[GGA-PBEsol] Mg-Ti co-doped h-BN-like Al0.67Sc0.33N (4.17% Mg, 4.17% Ti of cation sites), constrained to be planar, zero external stress, random alloy modelled by one Al28Sc16Ti2Mg2N48 SQS (remark: not checked against measurements): energy relative to the wurtzite phase = 10.9 meV per formula unit
[r²SCAN] B3-type AlN with cation-site occupancies of 12.5% Sr and 12.5% Zr, zero external stress, random alloy modelled by one Al36Sr6Zr6N48 SQS (remark: not checked against measurements): energy relative to the wurtzite phase = 76.2 meV per formula unit
[r²SCAN] zinc blende AlN with Ga on 8.33% of the cation sites and Y on 8.33% of the cation sites, stress-free, one quasi-random Al40Ga4Y4N48 cell (remark: not checked against measurements): energy relative to the wurtzite phase = 52.1 meV per formula unit
[r²SCAN] rock-salt GaN co-doped with 4.17 at.% Li and 4.17 at.% Ta (cation basis), zero external stress, random alloy modelled by one Ga44Li2Ta2N48 SQS (remark: the same calculation in r2SCAN+rVV10 missed its lab check): energy relative to the wurtzite phase = 791.5 meV per formula unit
[r2SCAN+rVV10] rock salt AlN with B on 4.17% of the cation sites and Lu on 4.17% of the cation sites, stress-free, one quasi-random Al44B2Lu2N48 cell (remark: this method missed its lab check): energy relative to the wurtzite phase = 339.5 meV per formula unit
[HSE06 on r2SCAN+rVV10 geometries] rock-salt AlN co-doped with 25 at.% Be and 25 at.% Ge (cation basis), zero external stress, random alloy modelled by one Al24Be12Ge12N48 SQS (remark: the same calculation in r2SCAN+rVV10 missed its lab check): energy relative to the wurtzite phase = 596.8 meV per formula unit
[r2SCAN+rVV10] rock salt AlN with Zn on 4.17% of the cation sites and Sn on 4.17% of the cation sites, stress-free, one quasi-random Al44Zn2Sn2N48 cell (remark: this method missed its lab check): energy relative to the wurtzite phase = 360.7 meV per formula unit
[r2SCAN+rVV10] rock-salt GaN co-doped with 4.17 at.% Zn and 4.17 at.% Ge (cation basis), zero external stress, random alloy modelled by one Ga44Zn2Ge2N48 SQS (remark: this method missed its lab check): energy relative to the wurtzite phase = 874.8 meV per formula unit
[GGA-PBEsol] zinc blende GaN with Sr on 4.17% of the cation sites and Ge on 4.17% of the cation sites, stress-free, one quasi-random Ga44Sr2Ge2N48 cell (remark: not checked against measurements): energy relative to the wurtzite phase = 29.0 meV per formula unit
[r²SCAN] layered hexagonal (held flat) AlN with Mg on 12.5% of the cation sites and Hf on 12.5% of the cation sites, with the dopants filling adjacent basal planes in turn, Al36Mg6Hf6N48 supercell, zero stress (remark: not checked against measurements): energy relative to the wurtzite phase = 168.6 meV per formula unit
[DFT-LDA] layered hexagonal (held flat) Al0.67Sc0.33N with Mg on 8.33% of the cation sites and Si on 8.33% of the cation sites, stress-free, one quasi-random Al24Sc16Si4Mg4N48 cell (remark: not checked against measurements): energy relative to the wurtzite phase = 41.4 meV per formula unit
[r²SCAN] ZnS in the flat-layer P6_3/mmc-type hexagonal structure (planarity imposed), 33.3% of cation sites occupied by Cd, zero external stress, random alloy modelled by one Zn32Cd16S48 SQS (remark: not checked against measurements): energy relative to the wurtzite phase = 291.9 meV per formula unit